At the HSE06 on r2SCAN+rVV10 geometries level, Mg substituting for Hf paired with an O vacancy at the 180° domain wall on (010) in polar orthorhombic (Pca2₁) Hf0.5Zr0.5O2 (with the tetragonal pattern reversed and the polar layers in register, which is locally Pbca, cations ordered in planes that alternate along c, charge 0, defect at (0, 0, 0) and (0.25, -0.25, 0.25) of the non-polar parent's cell, 3-fold O site, one defect per 53 Å² of wall) (remark: not checked against measurements) shows a defect–domain-wall binding energy (positive = attractive) of 0.032 eV and an energy difference between the two domains (absolute value) of 0.000 eV.
At the detailed balance with unit sticking on RPBE//rev-vdW-DF2 level, the BH2Cl/Mo(110) adsorption system (remark: the same calculation in rev-vdW-DF2 missed its lab check on binding energies) shows a log10 of the rate constant for desorption in s⁻¹ at 200 °C of -3.4, a log10 of the rate constant for desorption in s⁻¹ at 300 °C of 0.2 and a log10 of the rate constant for desorption in s⁻¹ at 400 °C of 2.7.
At the r2SCAN+rVV10 level, a free-standing (101) slab of polar orthorhombic (Pca21) Hf0.5Zr0.5O2 with 8 cation layers (polarization along c, alternating Hf and Zr planes, 2 F⁻ adsorbed on the positive surface and as many O replaced by F on the negative surface per 37 Å² cell) (remark: not checked against measurements; it may have no barrier to the lower form; only metastable) shows an effective CN in cation plane 7, counted from the surface toward which the polarization points of 6.8 and an effective CN in cation plane 8, counted from the surface toward which the polarization points of 5.1.
At the ωB97M-V//ωB97X-D3(BJ) level, gaseous Zn(CH2Ph)Cl (name: (benzyl)chlorozinc) shows a ΔE_relax (cation, neutral geometry → cation geometry) of -0.28 eV.
At the r²SCAN level, an O atom (of a hydroxyl; neighbours Ga at 1.90 Å (which has 4 O), Zn at 2.14 Å (4 O), Zn at 2.33 Å (4 O); H at 0.989 Å; 0.99 Å from the defect) at interstitial H (charge +1; as a hydroxyl; nearest metals Ga at 2.4 Å, Ga at 2.6 Å, Zn at 2.6 Å, Zn at 2.6 Å and Zn at 2.6 Å) in non-crystalline Ga-Zn oxide of metal composition Ga:Zn = 1:1 (remark: not checked against measurements; a learned potential made the glass; includes a lasting rearrangement of the glass; without the cell's charged background, about 0.2 eV higher per unit of positive charge; with the core hole its sign may differ) shows an initial-state contribution to the O 1s binding energy shift from the average over O atoms in the defect-free film of 0.66 eV and an O 1s BE shift (initial state only, same atom, defective minus pristine) of 0.48 eV.
According to HSE, the point defect Au_Hf in monoclinic hafnium oxide in P2_1/c, No. 14 (total spin moment of 0 μB in the -3 charge state and 1 μB in the -4 charge state) (remark: it has rearranged away from the named sites; one charge is never the lowest (negative U); the host also self-traps holes; such energies were too low in their lab check) has a vertical emission energy for radiative hole capture at charge state -4 of 3.54 eV.
At the r2SCAN on HSE06 geometries level, the C_Al-Vac_Al associate in alpha-alumina in R-3c, No. 167 (charge +1, spin 3/2, about C1 symmetry, nucleus: O with 4 Al at 1.87 to 2.01 Å, 6.79 Å from the atom with the most spin) (remark: a state with opposed spins is lower; the ground state is unsure) shows a nuclear quadrupole coupling constant of ¹⁷O of 3.09 MHz and a Voronoi atomic spin population ρ of 0.137 electrons.
At the ωB97X-D3(BJ) level, the reactant complex of the gas-phase reaction MoO2Br2 + Si(OH)(OSiH3)3 → MoO2(OH)Br + SiBr(OSiH3)3 (singlet; second reactant: a molecular model of a lone silanol; surface modeled: silica) shows a separation of the silicon and bromine atoms between which the reaction forms a bond of 3.52 Å and a Mayer bond index of the Si-Br bond that the reaction creates of 0.00.
At the r²SCAN level, grain boundary diffusion of Ni along the Σ5 (210)[001] symmetric tilt grain boundary in fcc Ag (remark: this method missed its lab check; may depend on the cell's width) shows a segregation energy relative to the most stable site in bulk Ag (negative = favourable) of -0.29 eV.
According to RPBE on r2SCAN geometries, Ru diffusing by the vacancy mechanism in NbC (niobium carbide) in Fm-3m, No. 225 (substitutional on the C site, paired with V_C) (remark: not checked against measurements; the ideal crystal is unstable in this method; activation energies built on it missed their lab check) has a migration energy for three-dimensional diffusion of 2.21 eV and a highest transition-state energy among the impurity hops, referenced to the ground-state impurity–vacancy complex of 1.02 eV.
At the r²SCAN level, one Cl atom replacing one O atom in a-In2O3 (O site with original O–In bond lengths of 2.10, 2.18, 2.21 and 2.22 Å, EF at the CBM, referenced to ½Cl2 and ½O2) (remark: a learned potential made the glass; not checked against measurements; one site in one model) shows a defect formation energy E^f[X^q] for q = +1 of 0.86 eV.
According to HSE06-D3(BJ)//r2SCAN+rVV10, the reaction [CH3O3S]* + HfCl4 → Cl* + [CH3O3S]HfCl3 at a full inhibitor layer of methanesulfonic acid (bound by MeSO3H + NH2* → CH3SO3* + NH3; 3.4 per nm²) on a-Si3N4 with an areal density of 4.3 per nm² for NH2 and 4.3 per nm² for NH (supercell area of 1.16 nm²) (remark: not checked against measurements; from a constrained structure, not a true saddle; its edge-sharing tetrahedra may be unusually reactive; one patch of a glass that a learned potential made; the slab has a lower form) has an apparent barrier (transition state vs. separated reactants) of 0.39 eV and an activation energy from the adsorbed state of 1.90 eV.
According to ωB97M-V//ωB97X-D3(BJ), the gas-phase dissociation HfCp2Cl⁻ → HfCpCl⁻ + Cp (remark: not checked against measurements) has a dissociation energy at 0 K of 4.29 eV.
According to DD-PBE0 on HSE06 geometries, the Vac_O-Vac_O associate in hexagonal lanthanum oxide (charge -3, spin 3/2, on the O site with 4 La at a mean 2.39 Å and the O site with 4 La at a mean 2.39 Å, about C2h symmetry, nucleus: La with 7 O at 2.37 to 2.78 Å, 3.8 Å from the atom with the most spin, mean of 2 alike) (remark: the ground state is unsure) has a Voronoi atomic spin population ρ of -0.064 electrons.
At the r2SCAN+rVV10 level, acetic acid adsorbed on fluorinated bixbyite Y2O3(111), with 3.1 bridging F per nm² (coverage 0.52 per nm², intact) (remark: at best metastable, as a reacted form is lower in r2SCAN+rVV10) shows a shortest O(adsorbate)-Y(surface) bond length of 2.39 Å, a shortest hydrogen bond donated by the adsorbate's O-H group, H···F distance of 1.49 Å, a largest Δd(C-O) on adsorption of -0.051 Å, a largest Δd(O-H) on adsorption of 0.048 Å and a largest Δd(C-H) on adsorption of -0.004 Å.
According to r²SCAN, an In atom (bonded to 6 O; 2.91 Å from the defect) at interstitial H (charge -1; as a hydroxyl; nearest metals Ga at 2.5 Å, In at 2.7 Å, In at 2.9 Å, In at 2.9 Å and Zn at 3.0 Å) in InGaZnO4 with an amorphous structure (remark: not checked against measurements; a learned potential made the glass; it may ionize in a larger cell; metals trap two of the electrons, and in HSE06 such forms are almost never as stable as charge +1; includes a lasting rearrangement of the glass; without the cell's charged background, about 0.2 eV higher per unit of positive charge; with the core hole its sign may differ) has an initial-state contribution to the In 1s binding energy shift from the average over In atoms in the defect-free film of 0.03 eV and an In 1s BE shift (initial state only, same atom, defective minus pristine) of 0.06 eV.
At the transition-state theory on HSE06-D3(BJ)//r2SCAN+rVV10 level, the reaction Ru(tmm)(CO)2* + H2 → Ru(tmm)(CO)2(H2) (which leaves the surface) on AlN(0001), with NH2 on three in four of the top Al atoms and NH3 on the rest, carrying the product of Ru(tmm)(CO)3 → Ru(tmm)(CO)2* + CO (1.00 nm² cell, gas at 10 Pa) (remark: not checked against measurements; the polar slab has an unscreened field; the precursor's own reaction is doubtful) shows a log10 of the net rate per site in s⁻¹ at 150 °C, for this reaction in the absence of competing ones of -4.8, a log10 of the net rate per site in s⁻¹ at 250 °C, for this reaction in the absence of competing ones of -3.0, a log10 of the net rate per site in s⁻¹ at 350 °C, for this reaction in the absence of competing ones of -1.7 and a log10 of the net rate per site in s⁻¹ at 450 °C, for this reaction in the absence of competing ones of -0.8.
According to binary-encounter-Bethe (BEB) theory on Hartree-Fock orbitals with an ωB97M-V threshold, gaseous AsH2I (name: iodoarsine) (remark: not checked against measurements) has a maximum total electron-impact ionization cross section of 10.2 Å² and an electron energy E_max at peak ionization cross section of 54 eV.
According to r2SCAN+rVV10, the reaction HfCl4 → HfCl3* + Cl* at a full inhibitor layer of 3-hexyne (bound by hexyne → C6H9* + ½ H2; 3.2 per nm²), less one molecule per cell, on Ru(0001) (clean surface) (supercell area of 1.57 nm²) (remark: not checked against measurements; the top may be a constrained point on the way into the layer) has an apparent barrier (transition state vs. separated reactants) of -0.39 eV and an ETS(inhibited) − ETS(uninhibited), each at its best site of 2.43 eV.
At the rev-vdW-DF2//r2SCAN+rVV10 level, tricarbonyl(trimethylenemethane)ruthenium adsorbed on a full inhibitor layer of acetylacetone (enol) (bound by Hacac → C5H7O2* + ½ H2; 2.4 per nm²) on Pt(111) (clean surface) (supercell area of 1.67 nm²) (remark: not checked against measurements) shows an energy change on adsorption of the intact molecule (negative if bound) of -0.57 eV.
At the transition-state theory on optB88-vdW//r2SCAN+rVV10 level, the reaction Ru(tmm)(CO)3 → Ru(tmm)(CO)2* + CO (Ru(tmm)(CO)3 = tricarbonyl(trimethylenemethane)ruthenium) at a full inhibitor layer of 3-hexyne (bound by hexyne + H* → C6H11*; 2.7 per nm²), less one molecule per cell, on a-MoO3 surface (4.1 OH nm⁻²) representing the native oxide of molybdenum (supercell area 1.46 nm², p_gas = 10 Pa) (remark: not checked against measurements; an unconfirmed saddle; one patch of a glass that a learned potential made; with estimated vibrations) shows an Arrhenius activation energy at 250 °C, relative to the adsorbed state of 1.91 eV, a log10 of the first-order rate constant for reaction of the adsorbed species, in s⁻¹, at 250 °C of -5.0, a decadic logarithm of the reverse reaction rate constant, k in s⁻¹, at 250 °C of 11.0 and a log10 of the reactive sticking coefficient at 250 °C of -13.4.
According to harmonic transition-state theory on optB88-vdW//rev-vdW-DF2, the cleavage of adsorbed SiH2N(CH3)2 into adsorbed SiHN(CH3)2 and one H adatom on the Si-terminated (021) face of TiSi2 in the C49 structure (lattice constants ordered a < c < b) (remark: the same calculation in rev-vdW-DF2 missed its lab check on barriers) has a log10 of the rate constant of the forward reaction in s⁻¹ at 200 °C of 10.2, a log10 of the rate constant of the forward reaction in s⁻¹ at 300 °C of 10.7, a log10 of the rate constant of the forward reaction in s⁻¹ at 400 °C of 11.1 and a log10(k_rev/s⁻¹) at 300 °C, per site at unit coverages of 6.9.
According to rev-vdW-DF2, atomic C on I-precovered Rh(111) (3.0 I/nm²) (A = 1.01 nm²) has a net charge of the adsorbed species by Bader analysis of -0.41 e, a ΔWF on adsorption of 0.06 eV and a highest harmonic wavenumber of the adsorbate of 559 cm-1.
At the rev-vdW-DF2 level, Ir(EtCp)(cod) adsorbed on Ir(111) precovered with 0.6 (EtCp) per nm² (1.61 nm² cell, cod: 1,5-cyclooctadiene) shows a net charge of the adsorbed species by Bader analysis of 0.09 e, a ΔWF on adsorption of -0.54 eV and a highest harmonic wavenumber of the adsorbate of 3148 cm-1.